First-principles data

| compound | system | theory | remark | reactant E_ad (negative for exothermic adsorption) [eV] |
|---|---|---|---|---|
| α-cristobalite SiO2(101) with 4.9 single silanols per nm² | reaction Ga-O-H* + Ti(OMe)4 → Ga-O-Ti(OMe)3* + MeOH (next cycle's ligand exchange; following O-H* + GaMe3 → O-GaMe2* + CH4 and then O-GaMe2* + H2O → O-GaMe(OH)* + CH4 and then O-GaMe(OH)* + H2O → O-Ga(OH)2* + CH4; the grafted Ga is bonded to one O and one OH of the surface), 1.63 nm² cell | HSE06-D3(BJ)//r2SCAN+rVV10 | not checked against measurements; includes a rearrangement of the surface; other bonds change too; the reference surface relaxed to a lower form; the starting fragment isn't quite the equation's | -1.55 |